Formula	Space group	System	Theory	Remark	Formation energy [eV]
hexagonal Pd6Cu2Ge	#189	neutral copper on the palladium site (13-fold site), 27-atom cell, from the pure elements	DFT (r2SCAN)	-	0.2
rhombohedral MgV2ZrO6	#146	neutral fluorine interstitial, 40-atom cell, from the pure elements	DFT (PBEsol)	-	-2.3
tetragonal Cr5MnSi2	#115	neutral manganese-site vacancy, 32-atom cell, from the pure elements	DFT (r2SCAN)	-	2.0
monoclinic Ag2SiTe3	#14	neutral silver-site vacancy (site 1 of 2), 24-atom cell, from the pure elements	hybrid DFT (HSE06)	doubtful: it includes the strain energy of another functional's geometry	0.8
CsKCd2Sb2	P-3m1	neutral Sb-on-Cd antisite, 24-atom cell, from the pure elements	DFT (r2SCAN)	-	1.1
rhombohedral InGa5Sb6	#146	neutral indium on the gallium site (site 2 of 3), 24-atom cell, from the pure elements	mBEEF	doubtful: it includes the strain energy of another functional's geometry	0.1
rhombohedral CrTi2NbN4	#160	neutral native nitrogen interstitial, 32-atom cell, from the pure elements	DFT (PBEsol)	-	5.0
monoclinic Ba3YSb3	#15	neutral antimony-site vacancy (next to 2 Y), 28-atom cell, from the pure elements	vdW-DF3-opt1	doubtful: it includes the strain energy of another functional's geometry	3.5
orthorhombic Y5InAl2	#69	neutral aluminum on the yttrium site (4-fold site), 32-atom cell, from the pure elements	DFT (LDA)	doubtful: it includes the strain energy of another functional's geometry	0.2
Ni3AuC	Pm-3m	neutral Ni-on-Au antisite, 35-atom cell, from the pure elements	MACE-MPA-0 (machine-learned potential)	-	0.2
trigonal In3AlN3As	#156	neutral arsenic on the indium site (site 2 of 3), 32-atom cell, from the pure elements	DFT (LDA)	doubtful: it includes the strain energy of another functional's geometry	2.4
orthorhombic Ta2O5	#63	neutral tantalum-site vacancy, 42-atom cell, O-rich	SCAN+rVV10	doubtful: it includes the strain energy of another functional's geometry	4.7